Calculated properties

According to DFT (r2SCAN), DyNiAl2 [Cmcm] has a cell volume per atom of 18 Å^3/atom.

At the r²SCAN+U level, orthorhombic FeNa<sub>2</sub>CsO<sub>3</sub> [Cmcm, #63] shows a resultant moment per magnetic site with spin orientations relaxed of 0.00 μ_B.

At the r²SCAN+DMFT on the frontier bands at 600 K level, tetragonal CrCs<sub>4</sub>Se<sub>4</sub> [P4<sub>2</sub>/nmc, #137] shows an instantaneous on-site magnetic moment along a single axis from dynamical mean-field theory applied to the frontier bands of 2 μ_B.

At the r²SCAN+U level, triclinic NiAsO<sub>3</sub> [P1, #1] shows a net spin moment of 0.0 μB per atom.

At the DFT (r2SCAN) level, rhombohedral aluminium monosulfide (AlS) [R3m, #160] shows a ΔH<sub>f</sub> of -1.0 eV atom⁻¹.

At the DFT (r2SCAN) level, the (1 0 0) surface plane of orthorhombic GaCr<sub>5</sub> [Cmmm, #65] shows an E<sub>surf</sub> of 2.3 J/m^2.

According to DFT (r2SCAN), monoclinic BeTaHfSi [P2<sub>1</sub>/m, #11] has a bulk modulus B of 179 GPa.

According to DFT (r2SCAN), tetragonal sodium yttrium double molybdate (NaYMo<sub>2</sub>O<sub>8</sub>) [I-4, #82] has a bulk modulus B of 85 GPa.

According to G0W0 with the Bethe-Salpeter equation (from r²SCAN), triclinic Y<sub>2</sub>Te<sub>5</sub>O<sub>13</sub> [P-1, #2] has a calculated G0W0+BSE optical gap of 4.31 eV, a lowest zero-momentum exciton energy E<sub>X</sub> (G0W0/BSE) of 4.37 eV and a calculated excitonic binding energy entering the optical bandgap of 0.62 eV.

At the DFT (r2SCAN) level, orthorhombic Co<sub>2</sub>Sm<sub>3</sub>Ge<sub>3</sub> [Cmcm, #63] shows a shear modulus of elasticity of 56 GPa and a Young's modulus E of 138 GPa.

According to DFT (r2SCAN), tetragonal calcium yttrium aluminate (CaYAlO<sub>4</sub>) [I4mm, #107] has a ΔH<sub>f</sub> of -3.5 eV atom⁻¹.

At the DFT (r2SCAN) level, L21 GaFeCo<sub>2</sub> shows a bulk modulus B of 203 GPa.